With r2SCAN+rVV10 with HSE06 band edges, we obtain for V$_{\mathrm{Sn}}$ in kesterite SnZnAg$_2$Te$_4$ (remark: further charges may be stable) an unpaired electron count at charge +2 of 0.00, an unpaired electron count at charge 0 of 0.00, an unpaired electron count at charge -1 of 1 and an unpaired electron count at charge -3 of 1.
With r2SCAN+rVV10, we obtain for a self-localized electron in HTeO$_3$ (Pna2$_1$) an E$_{trap}$ of 0.92 eV, a level position below the CBM of 2.21 eV, a lattice deformation energy of 1.29 eV and a migration barrier of 0.26 eV.